Calculations on Al on Au's site in Au [Fm-3m] with r2SCAN + defect scattering theory yield a specific residual resistivity (dilute limit) of 1.84 μΩ cm per at.%.
Calculations on the Siᵢ defect in RhSi [P2₁3, #198] with RPBE + defect scattering theory (remark: not checked against measurements; only the initial slope, as a whole at.% may add far less; may not be converged with the cell's size; a host atom left its site as it relaxed) yield a specific residual resistivity (dilute limit) of 549 μΩ cm per at.%.
Calculations on the Pᵢ defect in PtSi [Pnma, #62] with RPBE + defect scattering theory (remark: not checked against measurements; the crystal distorts easily, so it may depend on the cell; another form has nearly the same energy) yield an orientationally averaged specific residual resistivity (dilute limit) of 48.3 μΩ cm per at.%.
Calculations on the Ru_{Co} defect in CoSi₂ [Fm3̄m, #225] with LAK + defect scattering theory (remark: not checked against measurements) yield a specific residual resistivity (dilute limit) of 6.36 μΩ cm per at.%.
Calculations on Zn on Ir's site in Ir [Fm-3m] with LAK + defect scattering theory yield a specific residual resistivity (dilute limit) of 4.03 μΩ cm per at.%.
With r2SCAN + defect scattering theory, we obtain for the V_{Al} defect in Al₃Lu [Pm3̄m, #221] (remark: not checked against measurements) a specific residual resistivity (dilute limit) of 11.1 μΩ cm per at.%.
With PBEsol + defect scattering theory, we obtain for the Pt_{Si} defect in Pt₂Si [I4/mmm, #139] (remark: not checked against measurements; spin-orbit coupling would change it) an orientationally averaged specific residual resistivity (dilute limit) of 22.5 μΩ cm per at.%.
With r2SCAN + defect scattering theory, we obtain for V on W's site in W [Im-3m] (remark: spin-orbit coupling would change it) a specific residual resistivity (dilute limit) of 0.164 μΩ cm per at.%.
Calculations on Ru on Si's site in NiSi [Pnma] with r2SCAN + defect scattering theory (remark: not checked against measurements) yield an orientationally averaged specific residual resistivity (dilute limit) of 26.6 μΩ cm per at.%, a Δρ0,a/c in the dilute limit of 19.5 μΩ cm per at.%, a Δρ0,b/c in the dilute limit of 25.9 μΩ cm per at.% and a c-axis residual resistivity per atomic percent in the dilute limit of 34.3 μΩ cm per at.%.
With LAK + defect scattering theory, we obtain for the Ga_{Mo} defect in Mo [Im3̄m, #229] a specific residual resistivity (dilute limit) of 6.92 μΩ cm per at.%.
Calculations on La on Al's site in Al2La [Fd-3m] with RPBE + defect scattering theory (remark: not checked against measurements) yield a specific residual resistivity (dilute limit) of 53.4 μΩ cm per at.%.
Calculations on In on Ru's site in RuAl [Pm-3m] with RPBE + defect scattering theory (remark: not checked against measurements) yield a specific residual resistivity (dilute limit) of 6.17 μΩ cm per at.%.